[mBJ] Sc3Cu2AgSe6 in P-31m: effective mass of electrons = 0.55 m0
[LAK] SrY2O4 (strontium yttrate) in Fd-3m: effective mass of electrons = 0.46 m0
[HSE06+D3(BJ)] Sb6S4Te5 in Cm, two-dimensional (2D) nanosheet, 1 layer: effective mass of electrons = 0.17 m0
[OFR2] Hf2SSe3 in P21/m (remark: doubtful): effective mass of electrons = 0.53 m0